Computed values

| formula | case | method | remark | isotropic Si-29 hyperfine coupling of the atom with the most spin (charge state +1) [MHz] |
|---|---|---|---|---|
| V_C near the nitrided SiO2/4H-SiC interface on the polar faces | 5.8 Å into the 4H-SiC from interface 2, the C face, (000-1), of 4H-SiC against nitrided SiO2, at a site bonded to 4 Si | HSE06 | one site in one model; this method missed its lab check | -169.1 |